Simulation summary

Crystal & Case & Method & Remark & Quadrupole coupling C_Q of ¹⁷O [MHz] & Field-gradient asymmetry η \\
\hline
amorphous phase of InGaZnO₄ (3 K/ps quench) & O atom (bonded to 1 In and 3 Zn; to 1 In and 2 Zn without the defect; 2.68 Å from the defect) at interstitial H (charge -1; as H on metal; nearest metals Ga at 1.6 Å, In at 2.1 Å, Zn at 2.6 Å, Zn at 3.2 Å and Zn at 3.3 Å) & r2SCAN & such values missed their lab check; a learned potential made the glass; usually not the lowest form at this charge; includes a lasting rearrangement of the glass & 4.36 & 0.84 \\